We ran PET-OMat-S (machine-learned potential) on Sn2Si4C3Ge3 in Cm and found that its bulk modulus K is 91 GPa.